First-principles data

| crystal | space group | system | functional | remark | Arrhenius activation energy at 300 °C of the net-transport (not tracer) diffusivity of W (along c) [eV] | log10 of the net-transport (not tracer) diffusivity of W in cm²/s at 100 °C (along c) | log10 of the net-transport (not tracer) diffusivity of W in cm²/s at 300 °C (along c) | log10 of the net-transport (not tracer) diffusivity of W in cm²/s at 400 °C (along c) |
|---|---|---|---|---|---|---|---|---|
| WSi2 | No. 139 | stoichiometric crystal | PBEsol + transition-state theory with r²SCAN vibrations | the same calculation in r2SCAN missed its lab check on diffusion in compounds; a lower path may exist; may not be converged with the cell's size | 8.31 | -110.2 | -71.0 | -60.2 |